crystal  symmetry  case  functional  remark  result
ordered Ge0.5Si0.5  R-3m  temperature: 300  Boltzmann equation in PET-MAD, on a structure that the potential relaxed and DFT didn't  -  relative weight of the Wigner coherence term in κ_lat at 300 K (BTE with an ML interatomic potential) 0.31 %; four-phonon scattering fraction for heat-carrying phonons at 300 K (BTE, MLIP) 7.6 %; MFP below which phonons contribute 50% of κ_lat at 300 K (ML potential, BTE) 167.8 nm; κL along a at 300 K (MLIP, BTE) 49.66 W m-1 K-1; κL along b at 300 K (BTE, MLIP) 49.66 W m-1 K-1; c-axis phonon thermal conductivity κph at T = 300 K (Boltzmann transport equation, MLFF) 23.82 W m-1 K-1
ScSbS3  Pnma  temperature: 300  r²SCAN+rVV10  -  r2SCAN BTE lattice thermal conductivity along c at 300 K 1.57 W m-1 K-1
TaLiSF4  P4/nmm  -  r²SCANh  -  static εr 4.9
AuSrBaSb  P4/nmm  temperature: 300, bands: hse06, carriers: holes, doping: 19  strained cells' stresses (r²SCAN)  -  longitudinal modulus used as AMSET input 66 GPa
KGaSb4  Pnma  -  r²SCAN+rVV10  -  mass per unit volume 5.08 g/cc; decomposition energy (negative if stable) -27 meV/atom; E_coh per atom 2.83 eV/atom
YSbO4  C2/c  -  G0W0 with the Bethe-Salpeter equation (from r²SCAN)  -  lowest zero-momentum exciton energy EX (G0W0/BSE) 4.43 eV; computed exciton binding energy included in the optical gap 0.37 eV
Mg10Sc3N2  R-3m  spin-orbit: if heavy  phonons alone in r²SCAN, at 300 K  -  resistivity due to phonon scattering at 300 K, calculated with the r2SCAN functional and any correction for spin-orbit interaction 14.64 μΩ·cm; r2SCAN electron mean free path at 300 K, including any spin-orbit correction 13.9 nm
In2Au2Pd5(110) surface  Cmcm  -  r²SCAN  -  work function Φ 4.67 eV
CuSi2O5  Pnnm  temperature: 300  r²SCAN  without scattering by spins  LTC in the direction of easiest heat flow at 300 K from the phonon Boltzmann equation at the r2SCAN level 11.04 W m-1 K-1; isotropic average of the lattice thermal conductivity tensor at 300 K without isotopic disorder (phonon Boltzmann equation, r2SCAN meta-GGA) 5.54 W m-1 K-1; κ_lat along the a axis at 300 K from the phonon Boltzmann equation in r2SCAN 1.46 W m-1 K-1; κ_lat,b (300 K, BTE, r2SCAN) 3.93 W m-1 K-1; r2SCAN BTE lattice thermal conductivity along c at 300 K 11.04 W m-1 K-1
Ti2GaC MAX phase  P63/mmc  -  r²SCAN  -  G 119 GPa; Young's modulus 283 GPa
InSbTe3  R3m  -  r²SCAN+rVV10  -  mass per unit volume 6.40 g/cc; decomposition energy (negative if stable) 15 meV/atom; E_coh per atom 2.85 eV/atom
orpiment (As2S3)  P21/c  -  a photodiode's simulation (drift-diffusion, with HSE06's gap and AMSET on r²SCAN's bands)  -  photodiode cut-off frequency 3.11 GHz; product of 3 dB bandwidth and QE 3.11 GHz; saturation current density J_sat 245.4 A/cm²; QE at 266 nm 100 %